InCrO2 [R-3m] by r²SCAN+U → formation enthalpy -1.9 eV/atom
Ge₂SeS [Pmn2₁], gap: HSE06, wavelength: 589, thickness: 500 by r²SCAN+rVV10 with independent particles and HSE06's gap, at long wavelengths → independent-particle refractive index in the long-wavelength limit 3.38, static birefringence Δn (IPA) 0.062
AgCr₂Se₃Cl [Ima2] by r²SCAN fit to orders, Monte Carlo → Curie temperature from exchange parameters fitted to energies of magnetic configurations 256 K
Tl₃TiTe₅ [P6₃/mcm] by DFT-HSE06 → calculated E_gap 0.0 eV
dicalcium cuprate (Ca₂CuO₃) [Immm] by DFT-PBEsol → maximum on-site magnetic moment 0.21 μB, magnetization 0.00 T, ferromagnetic stabilization energy relative to the lowest competing magnetic order -5 meV per magnetic atom; vs measured: ordered moment = 0.1 μB (for Cu, approximate value)
BaGeOS₂ [Ama2] by DFT-HSE06 → calculated minimum direct band gap 4.29 eV
KNb₂O₄ [Pmm2] by DFT-r2SCAN → formation enthalpy -2.6 eV/atom
Ir₃Ga₂S₂ [R-3m] by DFT-r2SCAN → mean atomic volume 16 A^3/atom
TiRuTe [F-43m] by DFT-r2SCAN → total magnetic moment per atom 0.0 μB/atom
Ni2Pd4CuZn [P4/mmm] by DFT-r2SCAN → mean atomic volume 13 A^3/atom
ZrBe₂ [P4₂/mmc] by DFT-r2SCAN → mean atomic volume 14 A^3/atom
cobalt monoxide (CoO) [P4/nmm] by r²SCAN linear response, mean field → Néel temperature in the mean-field approximation (linear response) 454 K
tolovkite (IrSbS) [P213] by vdW-DF3-opt2 → formation enthalpy -0.5 eV/atom
SnSeS [P3m1] by DFT-r2SCAN → total magnetic moment per atom 0.0 μB/atom
NiAlSi [I4/mmm] by DFT-r2SCAN → formation enthalpy -0.5 eV/atom
Sc₃Ti₂GeSi₄ [Cmcm] by DFT-PBE → formation enthalpy -0.8 eV/atom